Relaxed structures from a DFT study of Ti(cyclo[CCHCHCHCH])Cp adsorbed on Si/Ti-terminated C54-TiSi2(131) (axes a < b < c)

They can include metastable forms and reference structures, such as a clean host or a free molecule. Learned potentials proposed many of the starting structures, and made any amorphous part.

A slab (C10H9Si80Ti41), relaxed in rev-vdW-DF2 with the first 60 atoms held:
140
Lattice="15.1954 0 0 -5.8496 12.1247 0 0 0 25" pbc="T T F"
Si 11.738 0.119 6.04
Si 14.413 0.924 6
Ti 1.853 1.734 6.02
Si 4.489 2.544 6.04
Si 7.165 3.349 6
Ti 9.801 4.159 6.02
Si 12.437 4.969 6.04
Si -0.084 5.774 6
Ti 2.553 6.584 6.02
Si 5.189 7.394 6.04
Si 7.864 8.199 6
Ti 10.5 9.009 6.02
Si -2.059 9.819 6.04
Si 0.616 10.623 6
Ti 3.252 11.434 6.02
Si 3.791 0.17 6.575
Ti 6.427 0.98 6.596
Si 9.063 1.79 6.615
Si 11.738 2.595 6.575
Ti -0.821 3.405 6.596
Si 1.815 4.215 6.615
Si 4.49 5.019 6.575
Ti 7.126 5.83 6.596
Si 9.763 6.64 6.615
Si -2.758 7.444 6.575
Ti -0.122 8.255 6.596
Si 2.514 9.065 6.615
Si 5.189 9.869 6.575
Ti 7.826 10.679 6.596
Si -4.734 11.49 6.615
Si 10.264 0.332 8.302
Ti 12.9 1.142 8.322
Si 0.341 1.952 8.342
Si 3.016 2.757 8.302
Ti 5.652 3.567 8.322
Si 8.288 4.377 8.342
Si 10.963 5.181 8.302
Ti -1.596 5.992 8.322
Si 1.04 6.802 8.342
Si 3.715 7.606 8.302
Ti 6.351 8.417 8.322
Si 8.988 9.227 8.342
Si -3.533 10.031 8.302
Ti -0.897 10.842 8.322
Si 1.74 11.652 8.342
Ti 2.279 0.388 8.898
Si 4.915 1.198 8.918
Si 7.59 2.002 8.878
Ti 10.226 2.812 8.898
Si 12.862 3.623 8.918
Si 0.342 4.427 8.878
Ti 2.978 5.237 8.898
Si 5.614 6.048 8.918
Si 8.289 6.852 8.878
Ti 10.925 7.662 8.898
Si -1.634 8.473 8.918
Si 1.041 9.277 8.878
Ti 3.677 10.087 8.898
Si 6.313 10.898 8.918
Si 8.988 11.702 8.878
Si 14.046 2.158 10.622
Si 6.789 4.583 10.608
Si -0.438 7 10.613
Si 7.514 9.431 10.625
Si 0.261 11.858 10.622
Ti 8.728 0.557 10.677
Si 11.371 1.384 10.694
Ti 1.475 2.974 10.675
Si 4.111 3.802 10.677
Ti 9.413 5.424 10.717
Si 12.079 6.223 10.668
Ti 2.173 7.831 10.676
Si 4.816 8.653 10.68
Ti 10.138 10.255 10.678
Si -2.434 11.067 10.683
Si 3.446 1.442 11.162
Ti 6.068 2.206 11.178
Si 11.39 3.885 11.206
Ti -1.178 4.642 11.217
Si 4.144 6.301 11.168
Ti 6.774 7.065 11.216
Si -3.106 8.693 11.202
Ti -0.446 9.48 11.152
Si 4.847 11.151 11.182
Ti 7.477 11.903 11.227
Si 0.711 0.61 11.284
Si 8.679 3.042 11.267
Si 1.418 5.461 11.274
Si 9.403 7.895 11.313
Si 2.136 10.318 11.26
Si 10.007 1.578 12.932
Ti 12.527 2.383 12.9
Si 2.76 3.994 12.896
Ti 5.261 4.802 12.866
Ti -1.934 7.211 12.879
Si 3.448 8.85 12.922
Ti 5.971 9.658 12.866
Si -3.776 11.283 12.871
Ti -1.274 12.085 12.862
Si 7.163 0.733 12.961
Si -0.083 3.149 12.965
Si 7.829 5.598 13.005
Si 10.711 6.465 13.033
Si 0.615 8.016 12.959
Si 8.575 10.381 12.976
Ti 1.961 1.651 13.431
Si 7.183 3.184 13.388
Ti 2.642 6.497 13.44
Si -1.82 9.665 13.397
Ti 3.347 11.35 13.447
Si 14.491 0.765 13.506
Si 4.634 2.397 13.512
Ti 9.85 4.107 13.473
Si 12.559 4.832 13.519
Si 0.002 5.631 13.491
Si 5.269 7.236 13.498
Si 0.675 10.476 13.486
Si 6.018 12.097 13.526
Si 7.783 8.014 13.612
Ti 10.65 8.992 13.847
Ti 9.225 6.47 15.197
H 9.618 3.266 15.468
C 9.552 9.681 15.792
H 8.53 10.054 15.766
C -4.476 10.489 15.808
H -4.45 11.577 15.789
C 9.402 4.245 15.949
H 7.155 4.299 15.942
C 9.932 8.301 15.877
C -3.354 9.634 15.931
C -3.826 8.299 15.987
H -2.318 9.955 16.019
H -3.187 7.421 16.087
C 8.093 4.689 16.331
H 11.43 4.884 16.657
C 10.349 5 16.715
C 8.243 5.749 17.245
C 9.639 5.936 17.49
H 7.437 6.34 17.675
H 10.072 6.683 18.149

A slab (C10H9Si80Ti41), relaxed in rev-vdW-DF2 with the first 60 atoms held:
140
Lattice="15.1954 0 0 -5.8496 12.1247 0 0 0 25" pbc="T T F"
Si 11.738 0.119 6.04
Si 14.413 0.924 6
Ti 1.853 1.734 6.02
Si 4.489 2.544 6.04
Si 7.165 3.349 6
Ti 9.801 4.159 6.02
Si 12.437 4.969 6.04
Si -0.084 5.774 6
Ti 2.553 6.584 6.02
Si 5.189 7.394 6.04
Si 7.864 8.199 6
Ti 10.5 9.009 6.02
Si -2.059 9.819 6.04
Si 0.616 10.623 6
Ti 3.252 11.434 6.02
Si 3.791 0.17 6.575
Ti 6.427 0.98 6.596
Si 9.063 1.79 6.615
Si 11.738 2.595 6.575
Ti -0.821 3.405 6.596
Si 1.815 4.215 6.615
Si 4.49 5.019 6.575
Ti 7.126 5.83 6.596
Si 9.763 6.64 6.615
Si -2.758 7.444 6.575
Ti -0.122 8.255 6.596
Si 2.514 9.065 6.615
Si 5.189 9.869 6.575
Ti 7.826 10.679 6.596
Si -4.734 11.49 6.615
Si 10.264 0.332 8.302
Ti 12.9 1.142 8.322
Si 0.341 1.952 8.342
Si 3.016 2.757 8.302
Ti 5.652 3.567 8.322
Si 8.288 4.377 8.342
Si 10.963 5.181 8.302
Ti -1.596 5.992 8.322
Si 1.04 6.802 8.342
Si 3.715 7.606 8.302
Ti 6.351 8.417 8.322
Si 8.988 9.227 8.342
Si -3.533 10.031 8.302
Ti -0.897 10.842 8.322
Si 1.74 11.652 8.342
Ti 2.279 0.388 8.898
Si 4.915 1.198 8.918
Si 7.59 2.002 8.878
Ti 10.226 2.812 8.898
Si 12.862 3.623 8.918
Si 0.342 4.427 8.878
Ti 2.978 5.237 8.898
Si 5.614 6.048 8.918
Si 8.289 6.852 8.878
Ti 10.925 7.662 8.898
Si -1.634 8.473 8.918
Si 1.041 9.277 8.878
Ti 3.677 10.087 8.898
Si 6.313 10.898 8.918
Si 8.988 11.702 8.878
Si 14.055 2.154 10.63
Si 6.795 4.585 10.632
Si -0.426 7.014 10.613
Si 7.513 9.426 10.617
Si 0.253 11.853 10.62
Ti 8.72 0.555 10.661
Si 11.375 1.385 10.69
Ti 1.475 2.977 10.675
Si 4.117 3.806 10.682
Ti 9.42 5.405 10.693
Si 12.074 6.223 10.669
Ti 2.18 7.83 10.665
Si 4.821 8.649 10.673
Ti 10.121 10.249 10.692
Si -2.436 11.075 10.685
Si 3.449 1.445 11.169
Ti 6.066 2.2 11.172
Si 11.379 3.875 11.245
Ti -1.153 4.642 11.162
Si 4.151 6.3 11.172
Ti 6.783 7.056 11.234
Si -3.091 8.715 11.171
Ti -0.471 9.486 11.197
Si 4.839 11.153 11.178
Ti 7.466 11.907 11.231
Si 0.725 0.61 11.288
Si 8.684 3.034 11.269
Si 1.433 5.466 11.26
Si 9.405 7.868 11.291
Si 2.125 10.316 11.262
Si 9.974 1.565 12.86
Ti 12.538 2.375 12.919
Si 2.763 3.996 12.897
Ti 5.265 4.82 12.888
Ti -1.943 7.24 12.859
Si 0.641 8.023 12.948
Si 3.44 8.848 12.902
Ti 5.959 9.662 12.858
Ti -1.266 12.096 12.869
Si 7.184 0.762 12.991
Si -0.088 3.169 12.968
Si 7.867 5.607 13.049
Si 10.727 6.413 13.043
Si 8.56 10.421 12.986
Si -3.777 11.276 12.95
Ti 1.963 1.654 13.442
Si 7.158 3.2 13.38
Si 12.684 4.837 13.448
Ti 2.644 6.496 13.441
Ti 10.63 8.906 13.45
Ti 3.342 11.343 13.441
Si 14.506 0.776 13.5
Si 4.647 2.41 13.521
Si -0.001 5.632 13.471
Si 5.28 7.254 13.507
Si -1.906 9.682 13.498
Si 0.676 10.493 13.472
Si 5.99 12.089 13.527
Si 7.838 8.08 13.568
Ti 9.857 4.038 13.801
Ti 9.334 6.887 15.257
H -4.45 9.801 15.365
H 9.254 1.537 15.712
H 11.805 2.421 15.737
C 9.568 2.578 15.753
C 10.908 3.045 15.764
H 7.625 3.661 15.928
C 8.71 3.705 15.857
C 10.863 4.456 15.902
C 9.496 4.903 15.906
C 10.271 8.932 15.884
H 11.742 5.096 15.986
H 8.147 9.639 16.081
C 8.929 8.949 16.388
H -3.153 7.682 16.459
C 10.991 7.921 16.604
C 8.815 7.911 17.336
C 10.089 7.285 17.48
H 7.904 7.618 17.855
H 10.312 6.447 18.133

A slab (C10H9Si80Ti41), relaxed in rev-vdW-DF2 with the first 60 atoms held:
140
Lattice="15.1954 0 0 -5.8496 12.1247 0 0 0 25" pbc="T T F"
Si 11.738 0.119 6.04
Si 14.413 0.924 6
Ti 1.853 1.734 6.02
Si 4.489 2.544 6.04
Si 7.165 3.349 6
Ti 9.801 4.159 6.02
Si 12.437 4.969 6.04
Si -0.084 5.774 6
Ti 2.553 6.584 6.02
Si 5.189 7.394 6.04
Si 7.864 8.199 6
Ti 10.5 9.009 6.02
Si -2.059 9.819 6.04
Si 0.616 10.623 6
Ti 3.252 11.434 6.02
Si 3.791 0.17 6.575
Ti 6.427 0.98 6.596
Si 9.063 1.79 6.615
Si 11.738 2.595 6.575
Ti -0.821 3.405 6.596
Si 1.815 4.215 6.615
Si 4.49 5.019 6.575
Ti 7.126 5.83 6.596
Si 9.763 6.64 6.615
Si -2.758 7.444 6.575
Ti -0.122 8.255 6.596
Si 2.514 9.065 6.615
Si 5.189 9.869 6.575
Ti 7.826 10.679 6.596
Si -4.734 11.49 6.615
Si 10.264 0.332 8.302
Ti 12.9 1.142 8.322
Si 0.341 1.952 8.342
Si 3.016 2.757 8.302
Ti 5.652 3.567 8.322
Si 8.288 4.377 8.342
Si 10.963 5.181 8.302
Ti -1.596 5.992 8.322
Si 1.04 6.802 8.342
Si 3.715 7.606 8.302
Ti 6.351 8.417 8.322
Si 8.988 9.227 8.342
Si -3.533 10.031 8.302
Ti -0.897 10.842 8.322
Si 1.74 11.652 8.342
Ti 2.279 0.388 8.898
Si 4.915 1.198 8.918
Si 7.59 2.002 8.878
Ti 10.226 2.812 8.898
Si 12.862 3.623 8.918
Si 0.342 4.427 8.878
Ti 2.978 5.237 8.898
Si 5.614 6.048 8.918
Si 8.289 6.852 8.878
Ti 10.925 7.662 8.898
Si -1.634 8.473 8.918
Si 1.041 9.277 8.878
Ti 3.677 10.087 8.898
Si 6.313 10.898 8.918
Si 8.988 11.702 8.878
Si 14.053 2.156 10.617
Si 6.791 4.594 10.623
Si -0.441 7 10.616
Si 7.508 9.442 10.621
Si 0.249 11.856 10.624
Ti 8.718 0.56 10.677
Si 11.38 1.375 10.683
Ti 1.487 2.978 10.657
Si 4.12 3.809 10.672
Ti 9.417 5.408 10.69
Si 12.061 6.231 10.686
Ti 2.178 7.827 10.67
Si 4.82 8.654 10.682
Ti 10.131 10.241 10.669
Si -2.422 11.076 10.671
Si 0.736 0.613 11.244
Si 3.453 1.445 11.167
Ti 6.06 2.219 11.175
Si 11.375 3.851 11.197
Ti -1.18 4.627 11.246
Si 4.146 6.302 11.174
Ti 6.772 7.068 11.214
Si -3.096 8.717 11.176
Ti -0.476 9.479 11.201
Si 4.843 11.148 11.178
Si 8.649 3.048 11.27
Si 1.416 5.464 11.293
Si 9.366 7.889 11.275
Si 2.123 10.312 11.275
Ti 7.457 11.912 11.284
Si 7.131 0.749 12.94
Si 9.943 1.577 12.874
Ti 12.536 2.365 12.925
Si 0.019 3.186 12.925
Si 2.774 3.989 12.888
Ti 5.27 4.813 12.879
Ti -1.954 7.261 12.873
Si 3.457 8.853 12.926
Ti 5.982 9.672 12.884
Si -3.775 11.258 12.877
Ti -1.278 12.086 12.88
Si 7.854 5.577 12.982
Si 10.673 6.412 12.97
Si 0.644 8.027 12.966
Si 8.583 10.384 12.972
Si 14.635 0.755 13.382
Ti 1.976 1.637 13.434
Si 12.576 4.919 13.401
Ti 2.66 6.498 13.443
Si 4.666 2.395 13.527
Si 7.203 3.198 13.49
Ti 9.875 4.011 13.477
Si 0.036 5.685 13.513
Si 5.322 7.261 13.517
Si 7.921 8.044 13.528
Ti 10.618 8.915 13.453
Si -1.911 9.681 13.53
Si 0.668 10.483 13.465
Ti 3.342 11.372 13.451
Si 5.961 12.121 13.61
C 12.016 3.751 14.771
H 13.784 2.474 15.339
H 2.605 11.056 15.288
Ti 10.557 1.586 15.42
H 10.111 4.866 15.412
C 12.779 2.815 15.571
C 10.771 3.975 15.557
C 3.211 11.89 15.744
H 7.471 1.354 15.852
C 8.386 0.928 16.258
H 5.036 10.809 16.503
C 4.338 11.636 16.606
C 12.169 2.654 16.832
C 10.97 3.41 16.849
C 9.093 1.374 17.383
C 10.207 0.506 17.595
H 12.607 2.112 17.666
H 10.346 3.603 17.713
H 8.808 2.216 18.006
H 10.943 0.597 18.389

A slab (C10H9Si80Ti41), relaxed in rev-vdW-DF2 with the first 60 atoms held:
140
Lattice="15.1954 0 0 -5.8496 12.1247 0 0 0 25" pbc="T T F"
Si 11.738 0.119 6.04
Si 14.413 0.924 6
Ti 1.853 1.734 6.02
Si 4.489 2.544 6.04
Si 7.165 3.349 6
Ti 9.801 4.159 6.02
Si 12.437 4.969 6.04
Si -0.084 5.774 6
Ti 2.553 6.584 6.02
Si 5.189 7.394 6.04
Si 7.864 8.199 6
Ti 10.5 9.009 6.02
Si -2.059 9.819 6.04
Si 0.616 10.623 6
Ti 3.252 11.434 6.02
Si 3.791 0.17 6.575
Ti 6.427 0.98 6.596
Si 9.063 1.79 6.615
Si 11.738 2.595 6.575
Ti -0.821 3.405 6.596
Si 1.815 4.215 6.615
Si 4.49 5.019 6.575
Ti 7.126 5.83 6.596
Si 9.763 6.64 6.615
Si -2.758 7.444 6.575
Ti -0.122 8.255 6.596
Si 2.514 9.065 6.615
Si 5.189 9.869 6.575
Ti 7.826 10.679 6.596
Si -4.734 11.49 6.615
Si 10.264 0.332 8.302
Ti 12.9 1.142 8.322
Si 0.341 1.952 8.342
Si 3.016 2.757 8.302
Ti 5.652 3.567 8.322
Si 8.288 4.377 8.342
Si 10.963 5.181 8.302
Ti -1.596 5.992 8.322
Si 1.04 6.802 8.342
Si 3.715 7.606 8.302
Ti 6.351 8.417 8.322
Si 8.988 9.227 8.342
Si -3.533 10.031 8.302
Ti -0.897 10.842 8.322
Si 1.74 11.652 8.342
Ti 2.279 0.388 8.898
Si 4.915 1.198 8.918
Si 7.59 2.002 8.878
Ti 10.226 2.812 8.898
Si 12.862 3.623 8.918
Si 0.342 4.427 8.878
Ti 2.978 5.237 8.898
Si 5.614 6.048 8.918
Si 8.289 6.852 8.878
Ti 10.925 7.662 8.898
Si -1.634 8.473 8.918
Si 1.041 9.277 8.878
Ti 3.677 10.087 8.898
Si 6.313 10.898 8.918
Si 8.988 11.702 8.878
Si 14.052 2.165 10.633
Si 6.798 4.581 10.64
Si -0.425 7.005 10.606
Si 7.507 9.436 10.623
Si 0.255 11.851 10.617
Ti 8.726 0.551 10.653
Si 11.38 1.384 10.694
Ti 1.478 2.971 10.683
Si 4.116 3.805 10.677
Ti 9.413 5.403 10.681
Si 12.06 6.216 10.678
Ti 2.184 7.832 10.663
Si 4.827 8.656 10.674
Ti 10.122 10.254 10.688
Si -2.436 11.074 10.684
Si 3.448 1.439 11.167
Ti 6.063 2.193 11.158
Ti -1.176 4.649 11.245
Si 4.153 6.303 11.163
Ti 6.775 7.062 11.194
Si -3.107 8.71 11.162
Ti -0.458 9.486 11.164
Si 4.848 11.153 11.182
Ti 7.478 11.908 11.249
Si 0.725 0.606 11.299
Si 8.684 3.027 11.276
Si 11.369 3.872 11.274
Si 1.439 5.466 11.254
Si 9.378 7.886 11.297
Si 2.132 10.316 11.266
Ti -1.932 7.228 12.838
Si 9.989 1.554 12.87
Ti 12.551 2.383 12.928
Si 2.772 3.989 12.896
Ti 5.255 4.826 12.873
Si 10.642 6.372 12.873
Si 3.47 8.845 12.893
Ti 5.984 9.668 12.878
Ti -1.269 12.093 12.87
Si 7.192 0.75 12.968
Si -0.073 3.141 13.002
Si 7.838 5.595 13.013
Si 0.647 8.052 12.956
Si 8.613 10.408 12.997
Si -3.798 11.257 12.97
Si 7.126 3.19 13.352
Si 0.113 5.658 13.425
Ti 2.671 6.501 13.431
Si -1.873 9.675 13.392
Ti 3.349 11.342 13.439
Si 14.505 0.783 13.524
Ti 1.978 1.644 13.452
Si 4.649 2.409 13.517
Si 5.361 7.257 13.534
Si 7.889 8.05 13.511
Ti 10.663 8.854 13.487
Si 0.676 10.498 13.477
Si 5.984 12.108 13.535
Si 12.764 4.84 13.597
Ti 9.776 4.008 13.786
Ti 11.478 6.424 15.227
H -4.184 9.641 15.447
H 9.64 1.464 15.784
C 9.651 2.552 15.776
H 11.829 3.016 15.794
C 8.508 3.394 15.826
C 10.801 3.375 15.791
C 10.396 4.758 15.807
H 7.479 3.054 15.937
C 8.958 4.74 15.858
H 8.312 5.613 15.936
C -4.004 8.654 15.937
H -1.76 8.615 16.073
C -2.718 8.223 16.405
H 9.129 8.006 16.528
C 10.205 7.904 16.654
C -2.919 7.176 17.33
C 10.87 6.982 17.486
H -2.139 6.609 17.833
H 10.397 6.244 18.126
